| Crystal | Symmetry | System | Theory | Energy relative to the unstrained cell [meV/atom] | Shear stress [GPa] |
|---|---|---|---|---|---|
| α-quartz SiO2 | P3221 | +3.6% shear strain between [11-20] and [0001] | Vashishta (force field) | 1.625 | 1.137 |